DFT results

orthorhombic Ni<sub>2</sub>GeSi (space group Pmn2<sub>1</sub>, no. 31), (100)-oriented surface, 8.4 Å slab by GGA-PBE (remark: doubtful: it includes the strain energy of another functional's geometry) -> surface energy 1.7 J/m²
hexagonal NaBeAs (space group P6<sub>3</sub>/mmc, no. 194), (11-20)-oriented surface, 3.8 Å slab by GGA-PBE -> surface energy 0.9 J/m²
orthorhombic Cs<sub>2</sub>Pt<sub>3</sub>S<sub>2</sub>Se<sub>2</sub> (space group Fmm2, no. 42), (110)-oriented surface, 11.2 Å slab by GGA-PBEsol -> surface energy 0.8 J/m²
trigonal Ti<sub>2</sub>InN<sub>3</sub> (space group P-3m1, no. 164), (10-10)-oriented surface, 8.0 Å slab by GGA-PBEsol -> surface energy 1.7 J/m²